formula & symmetry & system & functional & remark & result & expt. \\
\hline
CsNaTiO3 & Cmcm & - & HSE06 & - & theoretical smallest direct gap 5.22 eV; theoretical E$_{gap}$ with SO coupling 5.16 eV & - \\
orthorhombic BaCd$_2$O$_3$ (1 0 0) & Pmmn & - & r2SCAN & - & E$_{vac}$ − E$_{VBM}$ 4.52 eV & - \\
MgTa2N4 & Cmcm & - & HSE06 & - & atomic volume 11.0 Å3/atom & - \\
Ag6HgIn & Amm2 & (001) surface & RPBE & relaxed again into space group P-6m2, with a volume 8% larger than its try's & RPBE E$_{ad}$(OH) 0.35 eV & - \\
monoclinic BiInTe & C2/m & - & r²SCAN+rVV10 & - & atomic volume 35.4 Å3/atom & - \\
orthorhombic BaV$_2$O$_6$ & C222 & - & G0W0 with spin-orbit coupling & - & theoretical band gap 5.09 eV & - \\
orthorhombic In$_2$AlN$_3$ & Cmc2$_1$ & - & r2SCAN & - & vertical energy gap from the conduction band edge to the next band up 2.72 eV; closest approach in energy of the top valence band to the next lower band around the VBM 0.00 eV; m$_h$* along the lightest direction 1.58 m_0; hole effective mass in the heaviest direction 2.32 m_0; magnitude of the exchange splitting of the valence band edge 0.00 eV; energy separation to the next band at the valence band maximum 0.01 eV & - \\
YCu3S3 & R-3 & - & r2SCAN & - & volumetric mass density 5.10 g/cm³; energy above the convex hull of competing phases -3 meV per atom; atomisation energy per atom 4.54 eV/atom & YCu3S3 (trigonal, P-3): density 4.9 g/cm³ (X-ray) \\
NiAl2S4 & P-3m1 & - & r²SCAN+U+rVV10 & - & volumetric mass density 2.93 g/cm³ & - \\
tetragonal Cu$_2$MgGeSe$_4$ & I-42m & - & HSE06+D3 & - & theoretical band gap 1.44 eV & - \\
Tb2MnSbO7 & Imma & - & r²SCAN+U & 4f moments left out; the magnetic order is undecided & maximum on-site magnetic moment 3.42 μ_B; magnetic polarization J 0.00 T; energy of the lowest non-ferromagnetic order relative to the ferromagnetic state -1 meV per magnetic atom & - \\
orthorhombic TiNb$_3$C$_4$ & Cmmm & - & r²SCAN, for its lowest face & - & surface formation energy per unit area 1.56 J/m^2; WF 3.70 eV & - \\
orthorhombic PbHoCuSe$_3$ & Pnma & - & r2SCAN & 4f levels left out & theoretical band gap 1.48 eV & - \\
orthorhombic CaAgPO$_4$ & Cmcm & - & r2SCAN & - & atomic volume 12.8 Å3/atom & - \\
Ti3NbAl2C2 & P3m1 & (01-11) surface & r2SCAN & - & γ$_{surf}$ 2.30 J/m^2 & - \\
Sc3Fe4Ge4 & Immm & neutral Fe vacancy & r2SCAN & - & vacancy-induced change in total magnetic moment 2.37 μ_B & - \\